compound  space group  system  functional  remark  result
m-O2Zr  -  Be_{Zr}, net spin 0 μB at charge 0 and 1 μB at charge -1, in a metastable form at charge -1  HISS  it has rearranged away from the named sites; the same atoms are lower as another defect; a lower electronic state was found; one charge is never the lowest (negative U); one vibration describes it poorly; the host also self-traps holes; such barriers missed their lab check, and real ones can be far lower  classical barrier for hole capture at charge state -1 (configuration-coordinate diagram) 0.77 eV
rutile SnO2  P42/mnm  Rh on Sn's site, net spin 1 μB at charge 0 and 0 μB at charge -1  HISS  such barriers missed their lab check, and real ones can be far lower  classical barrier for electron capture at charge state 0 (configuration-coordinate diagram) 0.18 eV; Marcus electron-capture barrier, q = 0 0.19 eV; classical barrier for hole capture at charge state -1 (configuration-coordinate diagram) 1.09 eV; ΔEb for h⁺ capture (Marcus), initial charge state -1 0.99 eV